r2SCAN predicts that the neutral Pd vacancy in D023 Pd₃Mn [I4/mmm, No. 139] (Wyckoff 4e, x = 0, y = 0, z = 0.37, palladium-rich growth conditions) has a defect formation energy without geometry optimisation of 1.52 eV and a change in total magnetic moment of 0.6 Bohr magnetons.